First-principles data

Cd2Pb3Se2Te3 (#71) was studied in MACE-MPA-0 (machine-learned potential), where its E_f equals -0.4 eV atom⁻¹.
Within GAM, Pb2ZnWO6 (I4/m) is found to have an E_f of -1.3 eV atom⁻¹.